First-principles data

Within r²SCAN+D3(BJ), Ga2AlAs3 (C2221) (remark: doubtful: it includes the strain energy of another functional's geometry) is found to have an energy relative to the ordered I-4m2 structure of 0.535 meV per atom.
Within LAK, CaMgNH (#5) (remark: doubtful: it includes the strain energy of another functional's geometry) is found to have an energy relative to the ordered I-4m2 structure of -104.2 meV per atom.
Within DFT-PBEsol, Ga3As2Sb (F222) (Imm2 order) is found to have an energy relative to the ordered I-4m2 structure of -0.002 meV per atom.
HfSnS4 (I212121) was studied in DFT-HSE06 (remark: doubtful: it includes the strain energy of another functional's geometry), where its energy relative to the ordered I-4m2 structure equals -4.712 meV per atom.
Within SCAN, Al3PAs2 (C2221) (remark: doubtful: it includes the strain energy of another functional's geometry) is found to have an energy relative to the ordered I-4m2 structure of -1.851 meV per atom.
the indium gallium nitride InGa2N3 (#21) was studied in DFT-r2SCAN, where its energy relative to the ordered I-4m2 structure equals 2.022 meV per atom.
In2AlSb3 (C2221) was studied in DFT (LDA) (remark: doubtful: it includes the strain energy of another functional's geometry), where its energy relative to the ordered I-4m2 structure equals -4.838 meV per atom.
Within DFT-PBEsol, TiMoN (Imma) is found to have an energy relative to the ordered I-4m2 structure of -9.437 meV per atom.
Y2ScInN4 (Cmme) was studied in DFT-r2SCAN, where its energy relative to the ordered I-4m2 structure equals -2.348 meV per atom.